Computed values

1. Ti2Mo3Co3 (Amm2): r2SCAN theoretical band gap 0.00 eV